Simulation summary

r2SCAN+rVV10 gives rhombohedral Cs<sub>4</sub>SrSn<sub>3</sub>Se<sub>9</sub> (#146) a centroid of the occupied Se 4p PDOS (E<sub>VBM</sub> = 0) of -1.34 eV.
r2SCAN gives orthorhombic Tl<sub>3</sub>Fe<sub>2</sub>S<sub>4</sub> (#62) a centroid of the occupied S 3p PDOS (E<sub>VBM</sub> = 0) of -2.79 eV.
r2SCAN+U predicts that rhombohedral CeNb<sub>6</sub>Cl<sub>18</sub> (#148) has a centroid of the occupied Cl 3p PDOS (E<sub>VBM</sub> = 0) of -4.29 eV.
r2SCAN gives ThH2Se (#59) a centroid of the occupied Se 4p PDOS (E<sub>VBM</sub> = 0) of -2.13 eV.
r2SCAN predicts that monoclinic Cu<sub>2</sub>HfTeSe<sub>2</sub> (#12) has a centroid of the occupied Te 5p PDOS (E<sub>VBM</sub> = 0) of -3.76 eV, a Se 4p orbital occupancy per atom of 4.6 and a centroid of the occupied Se 4p PDOS (E<sub>VBM</sub> = 0) of -3.71 eV.
r2SCAN gives monoclinic Ac<sub>2</sub>SbH<sub>3</sub> (#12) a centroid of the occupied Sb 5p PDOS (E<sub>VBM</sub> = 0) of -1.16 eV, a H 1s orbital occupancy per atom of 1.1 and a centroid of the occupied H 1s PDOS (E<sub>VBM</sub> = 0) of -3.41 eV.
r2SCAN+rVV10 gives monoclinic AgMg<sub>2</sub>InSe<sub>4</sub> (#8) a centroid of the occupied Se 4p PDOS (E<sub>VBM</sub> = 0) of -2.81 eV.
r2SCAN+U gives trigonal KNaUBr<sub>6</sub> (#163) a centroid of the occupied Br 4p PDOS (E<sub>VBM</sub> = 0) of -1.70 eV.
r2SCAN+rVV10 predicts that C5H4Br2S4 (P21/c) has a centroid of the occupied Br 4p PDOS (E<sub>VBM</sub> = 0) of -2.61 eV.
r2SCAN predicts that rhombohedral Ag<sub>3</sub>Bi<sub>3</sub>GeS<sub>8</sub> (#166) has a centroid of the occupied Ge 4s PDOS (E<sub>VBM</sub> = 0) of -9.79 eV, a Ge 4p orbital occupancy per atom of 2.1, a S 3p orbital occupancy per atom of 4.7 and a centroid of the occupied S 3p PDOS (E<sub>VBM</sub> = 0) of -3.21 eV.
r2SCAN+U gives trigonal CsSrPuCl<sub>6</sub> (#163) a centroid of the occupied Cl 3p PDOS (E<sub>VBM</sub> = 0) of -2.65 eV.
r2SCAN+rVV10 gives monoclinic Rb<sub>2</sub>PbHg<sub>2</sub>Te<sub>4</sub> (#12) a centroid of the occupied Hg 5d PDOS (E<sub>VBM</sub> = 0) of -6.91 eV, a Te 5s orbital occupancy per atom of 1.9, a centroid of the occupied Te 5s PDOS (E<sub>VBM</sub> = 0) of -10.58 eV, a Te 5p orbital occupancy per atom of 4.8 and a centroid of the occupied Te 5p PDOS (E<sub>VBM</sub> = 0) of -1.75 eV.
r2SCAN+rVV10 predicts that tetragonal Ba<sub>2</sub>HfTe<sub>2</sub>S<sub>2</sub> (#139) has a centroid of the occupied Te 5p PDOS (E<sub>VBM</sub> = 0) of -1.38 eV, a S 3p orbital occupancy per atom of 4.9 and a centroid of the occupied S 3p PDOS (E<sub>VBM</sub> = 0) of -3.15 eV.
r2SCAN+rVV10 gives rhombohedral K<sub>2</sub>TlIrBr<sub>6</sub> (#148) a centroid of the occupied Ir 5d PDOS (E<sub>VBM</sub> = 0) of -2.04 eV, a Br 4p orbital occupancy per atom of 5.4 and a centroid of the occupied Br 4p PDOS (E<sub>VBM</sub> = 0) of -2.52 eV.
r2SCAN+rVV10 predicts that orthorhombic FrCeAuTe<sub>3</sub> (#63) has a centroid of the occupied Te 5s PDOS (E<sub>VBM</sub> = 0) of -10.67 eV, a Te 5p orbital occupancy per atom of 4.5 and a centroid of the occupied Te 5p PDOS (E<sub>VBM</sub> = 0) of -2.02 eV.
r2SCAN+U predicts that Rb2UCl6 (C2/m) has a centroid of the occupied Cl 3p PDOS (E<sub>VBM</sub> = 0) of -2.55 eV.